FeNi₂ in Immm, #71 by r2SCAN → width of hyperbolic range 0.00 eV, mean interband ε2 from 800 to 2500 nm 24
eta-AuSn₄ in Ccce, #68 by r2SCAN → width of hyperbolic range 0.00 eV, mean interband ε2 from 800 to 2500 nm 71
HfV₅Mo₆ in Immm, #71 by r2SCAN → width of hyperbolic range 0.00 eV, mean interband ε2 from 800 to 2500 nm 40
Mg₂Cu₅Zn₅ in Pmmm, #47 by r2SCAN → width of hyperbolic range 0.00 eV, mean interband ε2 from 800 to 2500 nm 35
BaSrMg₆ in Amm2, #38 by r2SCAN → width of hyperbolic range 0.00 eV, mean interband ε2 from 800 to 2500 nm 40
BiCr₂GeO₈ in Cmmm, #65 by r2SCAN+U → width of hyperbolic range 0.00 eV, mean interband ε2 from 800 to 2500 nm 2.2
hexagonal MnFeGe by r2SCAN → width of hyperbolic range 0.00 eV, mean interband ε2 from 800 to 2500 nm 26
YRuSi₃ in I4mm, #107 by r2SCAN → width of hyperbolic range 0.00 eV, mean interband ε2 from 800 to 2500 nm 28
BaRhPdSn₂ in I4̄m2, #119 by r2SCAN → width of hyperbolic range 0.00 eV, mean interband ε2 from 800 to 2500 nm 19
Ni₉Al₂Sn in P4/mmm, #123 by r2SCAN → width of hyperbolic range 0.00 eV, mean interband ε2 from 800 to 2500 nm 56
Sc₂Cu₂Ga in Immm, #71 by r2SCAN → width of hyperbolic range 0.00 eV, mean interband ε2 from 800 to 2500 nm 40
ZrPdAs₂ in P4/nmm, #129 by r2SCAN → width of hyperbolic range 0.00 eV, mean interband ε2 from 800 to 2500 nm 42
La₇Zn₃ in C2/m, #12 by r2SCAN → width of hyperbolic range 0.00 eV, mean interband ε2 from 800 to 2500 nm 56
Cu₂SeF in C2/m, #12 by r2SCAN → width of hyperbolic range 0.00 eV, mean interband ε2 from 800 to 2500 nm 15
BaAu₆In₄ in P6̄, #174 by r2SCAN → width of hyperbolic range 0.00 eV, mean interband ε2 from 800 to 2500 nm 56
Sc2Ni2In in Cmmm by r2SCAN → width of hyperbolic range 0.00 eV, mean interband ε2 from 800 to 2500 nm 32
Y₆Ru₂Ag in Immm, #71 by r2SCAN → width of hyperbolic range 0.00 eV, mean interband ε2 from 800 to 2500 nm 40
Ga₃Al₅ in Fmmm, #69 by r2SCAN → width of hyperbolic range 0.00 eV, mean interband ε2 from 800 to 2500 nm 49
Mg5Ag6Ga in Immm by r2SCAN → width of hyperbolic range 0.00 eV, mean interband ε2 from 800 to 2500 nm 24
LaMgNi₂Zn₂ in P3̄m1, #164 by r2SCAN → width of hyperbolic range 0.00 eV, mean interband ε2 from 800 to 2500 nm 44
PdCu₃Zn₄ in P4/mmm, #123 by r2SCAN → width of hyperbolic range 0.00 eV, mean interband ε2 from 800 to 2500 nm 14
Zr6RhPt in I4/mmm by r2SCAN → width of hyperbolic range 0.00 eV, mean interband ε2 from 800 to 2500 nm 53
Rh₆Al₅Si in Immm, #71 by r2SCAN → width of hyperbolic range 0.00 eV, mean interband ε2 from 800 to 2500 nm 19
Ba₃Ag₉Ga₂ in Immm, #71 by r2SCAN → width of hyperbolic range 0.00 eV, mean interband ε2 from 800 to 2500 nm 42